First-principles data

Crystal, Symmetry, Case, Method, Cell volume per atom [Å3/atom]
MgSn5O6, "Cm, No. 8", -, PBE+D3(BJ), 17.2
Ni3Si, "Pm-3m, No. 221", "(001) biaxial strain, ε = +1%", GFN1-xTB (tight binding), 12.8
Ga2PAs, Cm, -, PET-OMAD-S (machine-learned potential), 21.4
TiSi3O8, P3m1, +4.5% biaxial strain in the (10-10) plane, r2SCAN, 19.4